Computed values

DFT-r2SCAN run on BiNi₂Sc₅ (space group I4/mcm, No. 140) (remark: the magnetic order is undecided) finished: net magnetization = 0.14 μB per atom